Calculated properties

Formula; Symmetry; Case; Theory; Remark; Lowest ω_opt(Γ) (< 0 if imaginary) [cm⁻¹]
3C-carborundum; F-43m, no. 216; +1.5% biaxial strain in the (001) plane; r2SCAN; -; 775.2
orthorhombic copper silver sulfide; Cmcm, no. 63; +1.5% biaxial strain in the (001) plane; PET-OMat-S (machine-learned potential); -; 33.30
Na2SeO; P31m; -; SevenNet-0 (machine-learned potential); -; 37.57
zinc(II) oxide; -; -; PBEsol; -; 87.62
CuAu-ordered Ga2PAs; P-4m2; -3% biaxial strain in the (001) plane, other dimensions held; GFN1-xTB (tight binding); -; 65.63
tetragonal bismuth oxyselenide; I4/mmm, no. 139; -1.6% uniaxial strain along [001]; PBEsol; -; 56.40
tetragonal cadmium iron oxide; I4_1/amd, no. 141; -; MACE-MPA-0 (machine-learned potential); doubtful; 115.6
antifluorite dirubidium oxide; -; -; PBE; -; 101.3